formula; symmetry; system; functional; remark; result
monoclinic ZrO2; P21/c; Se on O's site, on the O site with 3 Zr neighbours at a mean 2.09 Å, net spin 0 μB at charge +8 and 1 μB at charge +7; HISS; "it has rearranged away from the named sites; one charge is never the lowest (negative U); an unsure charge correction; one vibration describes it poorly; such barriers missed their lab check, and real ones can be far lower"; Marcus capture barrier (electron capture at charge +8) 0.43 eV
silicon-I; -; Te at a substitutional site complexed with Te at a substitutional site, net magnetization 0 μB (q = +2), 1 μB (q = +1); r²SCAN; "it has rearranged away from the named sites; depends on the cell's size; such barriers missed their lab check, and real ones can be far lower"; "Marcus capture barrier (electron capture at charge +2) 0.62 eV; Marcus capture barrier (hole capture at charge +1) 1.76 eV"
3C-silicon carbide; -; Au at the Si position, net magnetization 3 μB (q = 0), 2 μB (q = -1); r²SCAN; "the spin is unsure; such barriers missed their lab check, and real ones can be far lower"; "Marcus capture barrier (electron capture at charge 0) 0.03 eV; Marcus capture barrier (hole capture at charge -1) 1.34 eV"
HfZrO4; Pc; interstitial N, net spin 0 μB at charge -1 and 1 μB at charge -2; HISS; "one charge is never the lowest (negative U); from an extrapolated curve; such barriers missed their lab check, and real ones can be far lower"; Marcus capture barrier (electron capture at charge -1) 0.22 eV